Calculated properties

## V2Ru3In (P4/mmm, No. 123), neutral missing Ru atom (Va_Ru) (4-fold site), 24 atoms per supercell
PBEsol results
density of electronic states g(E) within roughly 0.4 eV on either side of the Fermi level: 0.861 states/eV per atom

## NbRh (P2/m)
r2SCAN results
density of electronic states g(E) within roughly 0.4 eV on either side of the Fermi level: 0.923 states/eV per atom

## Ti6IrGe2 (P-62m, No. 189)
MGGAC results
density of electronic states g(E) within roughly 0.4 eV on either side of the Fermi level: 0.935 states/eV per atom

## HfZr2TiTe8 (P2/m, No. 10)
rVV10 results
density of electronic states g(E) within roughly 0.4 eV on either side of the Fermi level: 0.433 states/eV per atom

## Hf2MnCo3 (P63/mmc, No. 194), substitutional Ti impurity at the Hf site (Ti_Hf), 1/12 substitution
PBEsol results
remark: not the ground state
density of electronic states g(E) within roughly 0.4 eV on either side of the Fermi level: 1.196 states/eV per atom
DOS spin polarization near EF: 1.03 %
M_tot per cell: 2.094 μB
largest atomic spin magnetic moment: 0.545 μB

## La2Pd2Au3 (C2/m), neutral B interstitial, 28-atom cell
HSE06 results
density of electronic states g(E) within roughly 0.4 eV on either side of the Fermi level: 0.422 states/eV per atom

## Ti5In (P-62m), neutral Ti vacancy (next to 2 In and 10 Ti), 36-atom cell
HSE06 results
density of electronic states g(E) within roughly 0.4 eV on either side of the Fermi level: 0.571 states/eV per atom

## MgSc2Sn2 (P4/mbm, No. 127)
r2SCAN results
density of electronic states g(E) within roughly 0.4 eV on either side of the Fermi level: 0.451 states/eV per atom

## Ta4Ga2C (Pbam, No. 55)
HSE06 results
density of electronic states g(E) within roughly 0.4 eV on either side of the Fermi level: 0.332 states/eV per atom

## Sr3Cu2O7 (I4/mmm, No. 139)
r2SCAN+D3(BJ)-ATM+SOC results
density of electronic states g(E) within roughly 0.4 eV on either side of the Fermi level: 0.484 states/eV per atom

## Cu3Au-type Ni3Sn, substitutional Ge impurity at the Ni site (Ge_Ni), 1/24 substitution
LDA results
density of electronic states g(E) within roughly 0.4 eV on either side of the Fermi level: 0.613 states/eV per atom

## Pt2SnSb3 (Pm), neutral Pt vacancy (next to 4 Sb and 2 Sn), 24-atom cell
PBEsol results
density of electronic states g(E) within roughly 0.4 eV on either side of the Fermi level: 0.370 states/eV per atom

## ZrTa2Ir2Ga2 (R-3m, No. 166), neutral antisite Ir on the Ta sublattice (Ir_Ta), 28 atoms per supercell
PBEsol results
density of electronic states g(E) within roughly 0.4 eV on either side of the Fermi level: 0.472 states/eV per atom

## TiTa2Nb5C4 (P3m1, No. 156), substitutional Sc impurity at the Ti site (Sc_Ti), 1/4 substitution
PBEsol results
density of electronic states g(E) within roughly 0.4 eV on either side of the Fermi level: 0.576 states/eV per atom

## iridium oxide (P42/mnm, No. 136), substitutional Sr impurity at the Ir site (Sr_Ir), 1/8 substitution
LDA+U results
density of electronic states g(E) within roughly 0.4 eV on either side of the Fermi level: 0.552 states/eV per atom

## CuAuSn (I4/mmm, No. 139)
r2SCAN results
density of electronic states g(E) within roughly 0.4 eV on either side of the Fermi level: 0.286 states/eV per atom

## PdAu2Ag5 (Pbam, No. 55), neutral antisite Pd on the Au sublattice (Pd_Au), 32 atoms per supercell
LDA results
density of electronic states g(E) within roughly 0.4 eV on either side of the Fermi level: 0.296 states/eV per atom

## InGa3AsSb3 (R3m, No. 160), neutral antisite In on the Sb sublattice (In_Sb) (next to 3 Ga and 1 In), 32 atoms per supercell
r2SCAN+D4 results
density of electronic states g(E) within roughly 0.4 eV on either side of the Fermi level: 0.165 states/eV per atom

## ordered Sn0.1Ge0.9 (Cm, No. 8), substitutional B impurity at the Ge site (B_Ge) (site 4 of 5), 1/27 substitution
PBEsol results
density of electronic states g(E) within roughly 0.4 eV on either side of the Fermi level: 0.127 states/eV per atom

## Sb2CrS6 (P-1)
LDA results
density of electronic states g(E) within roughly 0.4 eV on either side of the Fermi level: 0.383 states/eV per atom
largest atomic spin magnetic moment: 2.461 μB

## Sr3Au9Ag2 (C2/m), neutral Ag-on-Au antisite (8-fold site), 28-atom cell
r2SCAN results
density of electronic states g(E) within roughly 0.4 eV on either side of the Fermi level: 0.260 states/eV per atom

## Rb2PdAgF6 (I4/mmm, No. 139)
HSE06 results
density of electronic states g(E) within roughly 0.4 eV on either side of the Fermi level: 0.243 states/eV per atom

## iron monoaluminide (Pm-3m, No. 221), substitutional Ta impurity at the Fe site (Ta_Fe), 1/16 substitution
optB86b-vdW results
density of electronic states g(E) within roughly 0.4 eV on either side of the Fermi level: 1.156 states/eV per atom
DOS spin polarization near EF: -37.89 %
M_tot per cell: 5.882 μB
largest atomic spin magnetic moment: 0.509 μB

## SrLaIr2Ga2 (P-3m1), Pt substituting for Ir, 1 in 8
optB86b-vdW results
density of electronic states g(E) within roughly 0.4 eV on either side of the Fermi level: 0.590 states/eV per atom

## Au2Bi3 (P63/mmc), Ag substituting for Au, 1 in 12
r2SCAN results
density of electronic states g(E) within roughly 0.4 eV on either side of the Fermi level: 0.376 states/eV per atom

## 6H-BaFeO3
AM05 results
density of electronic states g(E) within roughly 0.4 eV on either side of the Fermi level: 0.241 states/eV per atom
DOS spin polarization near EF: -67.54 %
largest atomic spin magnetic moment: 3.549 μB

## CaCuSb (P63/mmc)
PBEsol results
remark: doubtful: the average over energy may be far from the value at the Fermi level itself, and can even change the other way
density of electronic states g(E) within roughly 0.4 eV on either side of the Fermi level: 0.180 states/eV per atom

## Au2AgAl (P4/mmm, No. 123), neutral antisite Ag on the Au sublattice (Ag_Au), 32 atoms per supercell
HSE06 results
density of electronic states g(E) within roughly 0.4 eV on either side of the Fermi level: 0.249 states/eV per atom

## SrCa3Cu4 (P3m1), Sc substituting for Ca (site 3 of 3), 1 in 12
r2SCAN+D3(BJ)-ATM results
density of electronic states g(E) within roughly 0.4 eV on either side of the Fermi level: 0.610 states/eV per atom

## Mn5Si3-type Y5Si3, substitutional Ir impurity at the Si site (Ir_Si), 1/12 substitution
r2SCAN results
density of electronic states g(E) within roughly 0.4 eV on either side of the Fermi level: 0.604 states/eV per atom

## Ni3In7 (Im-3m), Mg substituting for In (4-fold site), 1 in 28
r2SCAN results
density of electronic states g(E) within roughly 0.4 eV on either side of the Fermi level: 0.303 states/eV per atom

## La2Rh3AuGa4 (P-4m2), neutral O interstitial, 30-atom cell
SG4 results
density of electronic states g(E) within roughly 0.4 eV on either side of the Fermi level: 0.644 states/eV per atom